[rev-vdW-DF2] WMoS4 [Pc]: magnetic moment per atom = 0.00 μB/atom
[r2SCAN meta-GGA] Nd2Ni2S [R-3m]: cell volume per atom = 21.0 Å3/atom
[GGA-PBEsol] Tl2OsO5 [P63/m, No. 176]: crystal density = 8.46 g/cm3, energy relative to competing phases = -28 meV atom⁻¹
[r2SCAN meta-GGA] NaCo12Ni8InGaB6 [F-43m, No. 216]: maximum atomic magnetic moment μ_max = 1.64 μ_B, μ_0M_s = 0.81 T, abs((N_↑ − N_↓)/(N_↑ + N_↓)) at EF = 44 %, energy gain of the FM state over the most stable alternative spin configuration = 41 meV per magnetic atom
[r2SCAN meta-GGA] Ba4Cu5Ag [R3m, No. 160], (0001) surface: electron work function = 2.53 eV
[r2SCAN meta-GGA] CsCuThTe3 [Cmcm, No. 63]: cell volume per atom = 37.2 Å3/atom
[r2SCAN meta-GGA] Zr5In4C4 [P-3m1, No. 164], (0001) surface: electron work function = 4.24 eV
[vdW-DF3-opt2] TaNbS [P4/nmm, No. 129]: crystal density = 10.13 g/cm3, energy relative to competing phases = 5 meV atom⁻¹, density of states at the Fermi level = 0.60 per eV per atom
[r2SCAN meta-GGA] sulvanite-type copper tantalum sulfide [P-43m, No. 215]: heat of formation = -0.72 eV/atom
[r²SCAN+rVV10] BaLuGaO4 [Pnma, No. 62]: heat of formation = -3.02 eV/atom
[the study of adsorption in HSE06+D4 (starting from r²SCAN's structures)] Y2AlVO6 [P21/c, No. 14], (21-1) surface, slab: large: hydrogen adsorption energy E_ads at the HSE06-D4 level = -0.26 eV
[r²SCAN+rVV10] Sc5As4Se [Immm, No. 71]: cell volume per atom = 20.3 Å3/atom
[r2SCAN meta-GGA] Li3InV2O8 [C2/m]: magnetic moment per atom = 0.00 μB/atom
[r²SCAN, averaged at 300 K, over all directions] GaCl3 [Cmce]: mean hole effective mass mh* = 4.27 m0
[r²SCAN+rVV10] Sr2ZnP2 [Cmc21, No. 36]: heat of formation = -1.12 eV/atom
[r2SCAN meta-GGA] Y2BiInS6 [Ibca, No. 73]: modulus of elasticity in shear = 23 GPa, modulus of elasticity = 63 GPa